First-principles data

According to DFT (r2SCAN), a Zn atom (neighbours O at 1.92, 1.95 and 2.04 Å; nearest metal Zn at 2.66 Å; 1.81 Å from the defect) with the most spin in its sphere at an O vacancy holding one H (charge 0; as H on metal; the missing O was bonded to 4 Zn; nearest metals Zn at 1.5 Å, Zn at 1.6 Å, Zn at 1.8 Å, Zn at 2.4 Å and Zn at 3.5 Å) in a-GaZnO (Ga:Zn = 1:2) (remark: a learned potential made the glass; this form is never the stable one in HSE06) has a net s spin on the atom (in its PAW sphere) of 0.081 electrons, a net p spin on the atom (in its PAW sphere) of 0.074 electrons and a net d spin on the atom (in its PAW sphere) of 0.000 electrons.

At the HSE06 on r2SCAN geometries level, an H atom (neighbours Ga at 1.58 Å (which has 3 O), In at 2.23 Å (4 O); nearest O at 2.29 and 2.47 Å) at an O vacancy with one H 3.0 Å away (charge 0; as H on metal; the missing O was bonded to 2 In, 1 Ga and 1 Zn; the metals nearest to the vacant site are In at 2.0 Å, In at 2.1 Å, In at 2.5 Å, Zn at 2.6 Å and Ga at 3.2 Å) in a-In–Ga–Zn–O with cation ratio In:Ga:Zn = 3:1:1 (remark: a learned potential made the glass; this form is never the stable one in HSE06) shows a net s spin on the atom (in its PAW sphere) of 0.011 electrons.

According to LAK on r2SCAN geometries, an In atom (neighbours O at 2.10, 2.11, 2.12, 2.14 and 2.36 Å; nearest metal Ga at 3.22 Å; 4.22 Å from the defect) at an O vacancy with one H 3.6 Å away (charge 0; as H on metal; the missing O was bonded to 1 In, 1 Ga and 2 Zn; the metals nearest to the vacant site are In at 2.0 Å, In at 2.0 Å, Zn at 2.1 Å, Ga at 2.6 Å and Zn at 3.3 Å) in a-In–Ga–Zn–O with cation ratio In:Ga:Zn = 1:1:2 (remark: a learned potential made the glass; it may ionize in a larger cell; this form is never the stable one in HSE06) has a net s spin on the atom (in its PAW sphere) of 0.005 electrons, a net p spin on the atom (in its PAW sphere) of 0.001 electrons and a net d spin on the atom (in its PAW sphere) of 0.000 electrons.

According to LAK on r2SCAN geometries, an In atom (neighbours O at 2.04, 2.15, 2.18, 2.20, 2.24 and 2.36 Å; nearest metal Ga at 2.92 Å; 3.67 Å from the defect) at an O vacancy (charge +1; the missing O was bonded to 3 Ga; nearest metals Ga at 2.1 Å, Ga at 2.5 Å, Ga at 2.6 Å, Zn at 2.7 Å and Ga at 3.5 Å) in amorphous In-Ga-Zn oxide (In:Ga:Zn = 1:3:2) (remark: a learned potential made the glass; this form is never the stable one in HSE06) has a net s spin on the atom (in its PAW sphere) of 0.002 electrons, a net p spin on the atom (in its PAW sphere) of 0.002 electrons and a net d spin on the atom (in its PAW sphere) of 0.001 electrons.

According to DFT (r2SCAN), an O atom (neighbours Ga at 1.83 Å (which has 2 O), In at 2.07 Å (5 O), In at 2.08 Å (5 O); 2.58 Å from the defect) at an O vacancy holding one H (charge 0; as H on metal; the missing O was bonded to 3 In; nearest metals Ga at 2.0 Å, In at 2.3 Å, In at 2.3 Å, In at 2.6 Å and In at 3.7 Å) in a-In–Ga–Zn–O with cation ratio In:Ga:Zn = 4:1:1 (remark: a learned potential made the glass; the structure isn't a minimum in HSE06; it may ionize in a larger cell; this form is never the stable one in HSE06) has a net s spin on the atom (in its PAW sphere) of 0.003 electrons and a net p spin on the atom (in its PAW sphere) of 0.059 electrons.

According to DFT (r2SCAN), an In atom (neighbours O at 2.03, 2.06, 2.10 and 2.13 Å; nearest metal Zn at 2.96 Å; 4.64 Å from the defect) at an O vacancy holding one H (charge 0; as H on metal; the missing O was bonded to 1 Ga and 3 Zn; nearest metals Zn at 1.6 Å, Ga at 1.8 Å, Zn at 2.2 Å, Zn at 2.7 Å and Zn at 3.5 Å) in a-In–Ga–Zn–O with cation ratio In:Ga:Zn = 1:3:6 (remark: a learned potential made the glass; this form is never the stable one in HSE06) has a net s spin on the atom (in its PAW sphere) of 0.007 electrons, a net p spin on the atom (in its PAW sphere) of 0.003 electrons and a net d spin on the atom (in its PAW sphere) of 0.000 electrons.

At the HSE06 on r2SCAN geometries level, a Ga atom (neighbours O at 1.82, 1.87 and 1.91 Å; nearest metal Ga at 2.85 Å; 2.47 Å from the defect) with the most spin in its sphere at an O vacancy holding one H (charge 0; as H on metal; the missing O was bonded to 3 Ga; nearest metals Ga at 1.9 Å, Ga at 1.9 Å, Ga at 2.5 Å, Ga at 3.3 Å and Ga at 3.5 Å) in a-InGaO (In:Ga = 1:5) (remark: a learned potential made the glass; this form is never the stable one in HSE06) shows a net s spin on the atom (in its PAW sphere) of 0.124 electrons, a net p spin on the atom (in its PAW sphere) of 0.116 electrons and a net d spin on the atom (in its PAW sphere) of 0.016 electrons.

At the HSE06 on r2SCAN geometries level, an O atom (neighbours Ga at 1.81 Å (which has 4 O), Zn at 1.90 Å (4 O), Zn at 1.97 Å (5 O); 2.46 Å from the defect) at an O vacancy with two H 3.8 and 4.0 Å away (charge +1; as unbonded H and H on metal; the missing O was bonded to 3 Ga; the metals nearest to the vacant site are Ga at 1.7 Å, Ga at 2.1 Å, Ga at 2.5 Å, Ga at 3.0 Å and Ga at 3.4 Å) in amorphous Ga-Zn oxide (Ga:Zn = 5:1) (remark: a learned potential made the glass; this form is never the stable one in HSE06) shows a net s spin on the atom (in its PAW sphere) of 0.003 electrons and a net p spin on the atom (in its PAW sphere) of 0.046 electrons.

According to LAK on r2SCAN geometries, an O atom (neighbours Ga at 1.83 Å (which has 4 O), Zn at 1.93 Å (4 O), In at 2.14 Å (4 O); 2.96 Å from the defect) at an O vacancy holding one H (charge 0; as H on metal; the missing O was bonded to 2 In and 2 Zn; nearest metals Zn at 1.7 Å, Zn at 1.8 Å, Ga at 2.7 Å, In at 2.7 Å and Ga at 3.3 Å) in amorphous InGaZnO4 (cooled at 270 K/ps) (remark: a learned potential made the glass; it may ionize in a larger cell; this form is never the stable one in HSE06) has a net s spin on the atom (in its PAW sphere) of 0.014 electrons and a net p spin on the atom (in its PAW sphere) of 0.091 electrons.

At the LAK on r2SCAN geometries level, an H atom (neighbours Ga at 1.58 Å (which has 3 O); nearest O at 2.79 and 2.84 Å) at an O vacancy holding one H (charge 0; as H on metal; the missing O was bonded to 3 Ga; nearest metals Ga at 2.2 Å, Ga at 2.3 Å, Ga at 2.4 Å, Ga at 2.7 Å and Zn at 3.0 Å) in amorphous Ga-Zn oxide (Ga:Zn = 2:1) (remark: a learned potential made the glass; this form is never the stable one in HSE06) shows a net s spin on the atom (in its PAW sphere) of 0.010 electrons.

At the LAK on r2SCAN geometries level, an O atom (neighbours Ga at 1.91 Å (which has 4 O), Ga at 1.96 Å (5 O), In at 2.15 Å (4 O); 5.92 Å from the defect) at an O vacancy holding one H (charge 0; as H on metal; the missing O was bonded to 3 Ga; nearest metals Ga at 1.6 Å, Ga at 2.2 Å, Ga at 2.6 Å, Ga at 2.8 Å and Ga at 3.1 Å) in a-InGaO (In:Ga = 1:2) (remark: a learned potential made the glass; this form is never the stable one in HSE06) shows a net s spin on the atom (in its PAW sphere) of 0.006 electrons and a net p spin on the atom (in its PAW sphere) of 0.071 electrons.

According to LAK on r2SCAN geometries, an In atom (neighbours O at 2.09, 2.09, 2.11, 2.17 and 2.43 Å; nearest metal Zn at 2.83 Å; 4.85 Å from the defect) at an O vacancy holding one H (charge 0; as H on metal; the missing O was bonded to 4 Zn; nearest metals Zn at 1.9 Å, Zn at 2.1 Å, Zn at 2.1 Å, Zn at 2.7 Å and Zn at 3.3 Å) in a-InZnO (In:Zn = 1:3) (remark: a learned potential made the glass; the structure isn't a minimum in HSE06; it may ionize in a larger cell; this form is never the stable one in HSE06) has a net s spin on the atom (in its PAW sphere) of 0.003 electrons, a net p spin on the atom (in its PAW sphere) of 0.001 electrons and a net d spin on the atom (in its PAW sphere) of 0.000 electrons.

At the DFT (r2SCAN) level, a Ga atom (neighbours O at 1.81, 1.84, 1.84 and 1.88 Å; nearest metal Ga at 3.10 Å; 4.6 Å from the defect) at an O vacancy holding one H (charge 0; as H on metal; the missing O was bonded to 3 Ga; nearest metals Ga at 1.7 Å, Ga at 2.5 Å, Ga at 2.7 Å, Ga at 3.2 Å and Ga at 3.7 Å) in non-crystalline Ga2O3 (remark: a learned potential made the glass; this form is never the stable one in HSE06) shows a net s spin on the atom (in its PAW sphere) of 0.003 electrons, a net p spin on the atom (in its PAW sphere) of 0.003 electrons and a net d spin on the atom (in its PAW sphere) of 0.001 electrons.

According to HSE06 on r2SCAN geometries, an In atom (neighbours O at 2.07, 2.12, 2.19, 2.26 and 2.37 Å; H at 2.06 Å; nearest metal Ga at 3.16 Å; 2.06 Å from the defect) at an O vacancy with one H 2.8 Å away (charge 0; as H on metal; the missing O was bonded to 2 In and 1 Ga; the metals nearest to the vacant site are Ga at 1.8 Å, Ga at 2.3 Å, In at 2.4 Å, Zn at 2.5 Å and In at 2.9 Å) in a-In–Ga–Zn–O with cation ratio In:Ga:Zn = 4:2:3 (remark: a learned potential made the glass; it may ionize in a larger cell; this form is never the stable one in HSE06) has a net s spin on the atom (in its PAW sphere) of 0.005 electrons, a net p spin on the atom (in its PAW sphere) of 0.007 electrons and a net d spin on the atom (in its PAW sphere) of 0.005 electrons.

At the LAK on r2SCAN geometries level, a Ga atom (neighbours O at 1.83, 1.84 and 1.90 Å; nearest metal Ga at 3.17 Å; 1.62 Å from the defect) with the most spin in its sphere at an O vacancy (charge +1; the missing O was bonded to 1 In and 2 Ga; nearest metals Ga at 1.6 Å, In at 2.1 Å, Ga at 2.8 Å, In at 3.4 Å and Ga at 3.5 Å) in a-InGaO (In:Ga = 1:1) (remark: a learned potential made the glass) shows a net s spin on the atom (in its PAW sphere) of 0.074 electrons, a net p spin on the atom (in its PAW sphere) of 0.087 electrons and a net d spin on the atom (in its PAW sphere) of 0.011 electrons.

According to HSE06 on r2SCAN geometries, an In atom (neighbours O at 2.02, 2.08, 2.08 and 2.09 Å; nearest metal Ga at 3.17 Å; 6.15 Å from the defect) at an O vacancy holding one H (charge 0; as H on metal; the missing O was bonded to 2 In and 1 Ga; nearest metals Ga at 1.6 Å, In at 1.7 Å, Ga at 3.3 Å, In at 3.4 Å and Zn at 3.5 Å) in a-In–Ga–Zn–O with cation ratio In:Ga:Zn = 2:1:2 (remark: a learned potential made the glass; it may ionize in a larger cell; this form is never the stable one in HSE06) has a net s spin on the atom (in its PAW sphere) of 0.001 electrons, a net p spin on the atom (in its PAW sphere) of 0.000 electrons and a net d spin on the atom (in its PAW sphere) of 0.000 electrons.

At the HSE06 on r2SCAN geometries level, an H atom (neighbours Zn at 1.69 Å (which has 3 O), Ga at 1.76 Å (4 O); nearest O at 2.56 and 2.65 Å) at an O vacancy holding one H (charge 0; as H on metal; the missing O was bonded to 1 In, 1 Ga and 1 Zn; nearest metals Ga at 1.9 Å, Zn at 2.0 Å, In at 2.1 Å, In at 3.2 Å and In at 3.2 Å) in a-In–Ga–Zn–O with cation ratio In:Ga:Zn = 2:3:1 (remark: a learned potential made the glass; it may ionize in a larger cell; this form is never the stable one in HSE06) shows a net s spin on the atom (in its PAW sphere) of 0.014 electrons.

At the LAK on r2SCAN geometries level, an O atom (neighbours Ga at 1.86 Å (which has 4 O), Zn at 1.90 Å (4 O), Ga at 1.98 Å (4 O); 2.57 Å from the defect) at an O vacancy (charge +1; the missing O was bonded to 2 Ga and 1 Zn; nearest metals Ga at 1.7 Å, Ga at 2.5 Å, Zn at 2.6 Å, Ga at 2.9 Å and Ga at 3.5 Å) in a-In–Ga–Zn–O with cation ratio In:Ga:Zn = 1:4:1 (remark: a learned potential made the glass; it may ionize in a larger cell; this form is never the stable one in HSE06) shows a net s spin on the atom (in its PAW sphere) of 0.013 electrons and a net p spin on the atom (in its PAW sphere) of 0.041 electrons.

According to HSE06 on r2SCAN geometries, an H atom (neighbours Ga at 1.64 Å (which has 3 O), Ga at 1.73 Å (3 O); nearest O at 2.31 and 2.55 Å) at an O vacancy holding one H (charge 0; as H on metal; the missing O was bonded to 2 Ga and 1 Zn; nearest metals Ga at 1.9 Å, Ga at 2.1 Å, Zn at 2.5 Å, Zn at 2.8 Å and Zn at 2.8 Å) in a-GaZnO (Ga:Zn = 1:5) (remark: a learned potential made the glass; it may ionize in a larger cell; this form is never the stable one in HSE06) has a net s spin on the atom (in its PAW sphere) of 0.001 electrons.

At the LAK on r2SCAN geometries level, a Zn atom (neighbours O at 1.93, 1.96 and 2.01 Å; H at 1.75 Å; nearest metal Ga at 2.94 Å; 1.75 Å from the defect) at an O vacancy holding one H (charge 0; as H on metal; the missing O was bonded to 1 Ga and 2 Zn; nearest metals Ga at 1.9 Å, Zn at 2.0 Å, Zn at 2.3 Å, In at 2.8 Å and Zn at 3.5 Å) in a-In–Ga–Zn–O with cation ratio In:Ga:Zn = 1:1:4 (remark: a learned potential made the glass; it may ionize in a larger cell; this form is never the stable one in HSE06) shows a net s spin on the atom (in its PAW sphere) of 0.002 electrons, a net p spin on the atom (in its PAW sphere) of 0.003 electrons and a net d spin on the atom (in its PAW sphere) of 0.002 electrons.